First-principles data

At the DFT-r2SCAN level, a regular Si atom (as a self-trapping site) near the interface of HfO2/nitrided SiO2 on Si(001) (2.9 Å into the amorphous SiO2 from interface 3, the second interface of SiO2 with HfO2, at a site bonded to 4 O, Fermi level at the VBM of Si) (remark: one site in one model; not checked against measurements) shows an energy to form charge state 0 from the neutral as-built site of 0.00 eV.